According to r2SCAN+rVV10, InS (100) on Cu₂SiSe₃ (010) has a separation work of 0.50 J/m^2, a shortest interatomic distance across the interface of 2.15 Å and an interfacial dipole energy of 0.39 eV.

According to r2SCAN+rVV10, Pd(001) on MgO(001) (rock salt structure) (remark: this method failed a lab check: a work of adhesion's change between two substrates) has an ideal work of separation (W_sep) of 1.07 J/m^2, an interfacial work of adhesion (bounded above by 2γ of the metal) of 1.07 J/m^2 and a wetting angle of 119 deg. Experimentally, Pd on MgO has a work of adhesion of 1.11 J/m² ((100) face, solid metal particles, ultrahigh vacuum, HRTEM particle shape).

At the r2SCAN+rVV10 level, Pbam Bi2Al4O9(100) on P4/nmm LaOF(100) shows a separation work of 0.94 J/m^2, a shortest interatomic distance across the interface of 2.18 Å and an interfacial dipole energy of 0.05 eV.

According to r2SCAN+rVV10, a film of Pd (001) on Y₂SiO₅ (−111) (X2 oxyorthosilicate type) (remark: this method failed a lab check: a work of adhesion's change between two substrates) has an ideal work of separation (W_sep) of 1.37 J/m^2, an interfacial work of adhesion (bounded above by 2γ of the metal) of 1.37 J/m^2 and a wetting angle of 110 deg.

At the r2SCAN+rVV10 level, a film of Cu₃Au (111) on IrO₂ (101) (rutile type) shows an ideal work of separation (W_sep) of 2.27 J/m^2, an interfacial work of adhesion (bounded above by 2γ of the metal) of 2.27 J/m^2, a wetting angle of 67 deg and a metal–substrate distance of 1.79 Å.

According to r2SCAN+rVV10, Sm (0001) on CoAl (110) has a separation work of 3.18 J/m^2, a shortest interatomic distance across the interface of 2.67 Å and a ΔΦ (Sm relative to CoAl) of -1.61 eV.

According to r2SCAN+rVV10, Cu(111) on VSi2(11−21) (C40 structure) has an ideal work of separation (W_sep) of 3.31 J/m^2, an interfacial work of adhesion (bounded above by 2γ of the metal) of 3.31 J/m^2, a wetting angle of 38 deg and a metal–substrate distance of 1.81 Å.

According to r2SCAN+rVV10, a film of Tl (0001) on YAlO₃ (001) (orthorhombic perovskite type) (remark: this method failed a lab check: a work of adhesion's change between two substrates) has an ideal work of separation (W_sep) of 0.56 J/m^2, an interfacial work of adhesion (bounded above by 2γ of the metal) of 0.56 J/m^2 and a wetting angle of 79 deg.

At the r2SCAN+rVV10 level, Cr(110) on Y2Si2O7(111) (thortveitite structure) (remark: the interface didn't stay intact; this method failed a lab check: a work of adhesion's change between two substrates) shows an ideal work of separation (W_sep) of 1.72 J/m^2, an interfacial work of adhesion (bounded above by 2γ of the metal) of 1.72 J/m^2 and a wetting angle of 117 deg.

According to r2SCAN+rVV10, a film of Sb (0001) on Pd-terminated PdCoO₂ (0001) (delafossite type) (remark: this method failed its lab check) has an ideal work of separation (W_sep) of 2.71 J/m^2, an interfacial work of adhesion (bounded above by 2γ of the metal) of 0.60 J/m^2 and a wetting angle of 0 deg.

According to r2SCAN+rVV10, CdTe (110) on MoO₃ (100) has a separation work of 0.18 J/m^2, a shortest interatomic distance across the interface of 3.17 Å and an interfacial dipole energy of -1.13 eV.

At the r2SCAN+rVV10 level, GaSb (110) on NaAlF₄ (010) shows a separation work of 0.16 J/m^2, a shortest interatomic distance across the interface of 3.19 Å and an interfacial dipole energy of 0.17 eV.

At the r2SCAN+rVV10 level, GeS (001) on AlF₃ (01-12) shows a separation work of 0.22 J/m^2, a shortest interatomic distance across the interface of 2.66 Å and an interfacial dipole energy of -0.85 eV.

At the r2SCAN+rVV10 level, BiNbO₄ (010) on Ba₅Nb₄O₁₅ (0001) shows a separation work of 1.16 J/m^2, a shortest interatomic distance across the interface of 2.12 Å and an interfacial dipole energy of 0.06 eV.

According to r2SCAN+rVV10, Pm-3m ZrRu(110) on Pm-3m LaCd(110) has a separation work of 2.69 J/m^2, a shortest interatomic distance across the interface of 2.66 Å and a ΔΦ (ZrRu relative to LaCd) of 0.98 eV.

According to r2SCAN+rVV10, Ba₃W₂O₉ (01-12) on SiO₂ (100) (I-42d) has a separation work of 1.12 J/m^2, a shortest interatomic distance across the interface of 1.64 Å and an interfacial dipole energy of -1.19 eV.